{"formula": "KBeN", "sg": "Cmce", "xc": "GGA-PBEsol", "E_f [eV atom⁻¹]": -0.6}
{"formula": "Bi2OTe2", "sg": "No. 12", "xc": "HSE06+D3(BJ)", "E_f [eV atom⁻¹]": -0.5}